Within r2SCAN+rVV10, the ligand transfer F* + AlCl2(CH3) → Cl* + AlFCl(CH3), which hands Cl to a top Zr atom (originally bonded to 6 F) on β-ZrF4(100) slab (lateral cell area of 1.54 nm²) is found to have a chlorine-zirconium distance in the transition-state geometry, for the bond that forms of 2.43 Å, an aluminum-fluorine distance in the transition-state geometry, for the bond that forms of 1.80 Å, an Al-Cl separation at the saddle point (bond broken in the reaction) of 2.86 Å, a F-Zr separation at the saddle point (bond broken in the reaction) of 2.15 Å and a lower bound for the TS imaginary mode (magnitude) of 56 cm-1.